DFT results

When a (110) film of Zr3Fe2Cu (about 9 Å thick, with Zn for the outermost Cu) is calculated with WC, the work function is 3.5 eV.

We ran PBEsol on a (10-10)-oriented surface of YPd2Si in P6_3/mmc (3.7 Å film) and found that its work function is 3.6 eV.